Simulation summary

beta-trisilicon tetranitride [P6₃/m, #176], (C_N–V_N) defect complex, charge +2, on the N site with 3 Si at 1.73 Å and the N site with 3 Si at 1.73 to 1.74 Å, atom: C with 3 Si at 1.68 to 1.78 Å, part of the defect
functional: HSE06 ΔSCF on r²SCAN geometries
remark: such values missed their lab check
C 1s XPS chemical shift vs. C on the Si site (q = 0): -6.70 eV

Ru(0001) surface with a 1/4 ML p(2×2) oxygen adlayer in hcp hollow sites, C atom (in C7H9; bonded to H and 2 C, and to Ru of the surface; C-C 1.46 Å, C-surface Ru 2.15 Å) of the adsorbed product of the step Ru(EtCp)2 → Ru(EtCp)* + EtCp*, surface coverage 0.99 nm⁻²
functional: r²SCAN ΔSCF on r²SCAN+rVV10 geometries
remark: not checked against measurements; the product may have lower forms
ΔEB(C 1s) after adding the work function Φ of the adsorbate-free surface, relative to C bound to H, 2 C and Ru in gaseous (EtCp)2Ru (1.43, 1.43 and 2.18 Å from its non-H neighbors): -0.90 eV
initial-state part of the C 1s shift (relative to C bonded to H, 2 C and Ru in gaseous Ru(EtCp)2, 1.43, 1.43 and 2.18 Å from its heavy neighbours, after adding the adsorbate-free surface's work function): 1.45 eV
final-state (screening) part of the C 1s shift (relative to C bonded to H, 2 C and Ru in gaseous Ru(EtCp)2, 1.43, 1.43 and 2.18 Å from its heavy neighbours, after adding the adsorbate-free surface's work function): -2.35 eV

nitrided SiO₂/4H-SiC (polar faces), C atom (bonded to 1 H at 1.09 Å and 3 Si at 1.98 to 2.01 Å; 4.8 Å from the defect's centre; 0.5 Å into the amorphous SiO2 from the interface at the Si face (0001) of 4H-SiC) at interstitial H (charge -1; 5.3 Å into the amorphous SiO2 from the interface at the Si face (0001) of 4H-SiC) in a stack
functional: PBEsol ΔSCF on HSE06 geometries
remark: atoms' shifts narrowly missed their lab check; one small model of the interface; atoms move off their sites; includes this model's interface dipole
C 1s XPS peak shift toward higher binding energy relative to the mean line inside defect-free 4H-SiC: 0.14 eV
carbon 1s chemical shift excluding final-state screening, referred to the average photoemission line inside the defect-free SiC (4H polytype): 0.31 eV
final-state term of ΔBE(C 1s) vs. avg. BE inside defect-free 4H-SiC: -0.17 eV

pristine Co(0001), C atom (in C6H5S; bonded to H and 2 C, and to Co of the surface; C-C 1.43 to 1.44 Å, C-surface Co 2.32 Å; one of 2 alike) of reacted PhSH (split into C6H5S (on Co) and H (on Co)), surface coverage 1.19 nm⁻²
functional: r²SCAN ΔSCF on r²SCAN+rVV10 geometries
remark: not checked against measurements; other products may be lower
core-level C 1s binding-energy shift (relative to C bonded to H and 2 C in gaseous PhSH, 1.39 and 1.40 Å from its heavy neighbours, after adding the adsorbate-free surface's work function): -0.60 eV
initial-state part of the C 1s shift (relative to C bonded to H and 2 C in gaseous PhSH, 1.39 and 1.40 Å from its heavy neighbours, after adding the adsorbate-free surface's work function): 2.16 eV
final-state (screening) part of the C 1s shift (relative to C bonded to H and 2 C in gaseous PhSH, 1.39 and 1.40 Å from its heavy neighbours, after adding the adsorbate-free surface's work function): -2.76 eV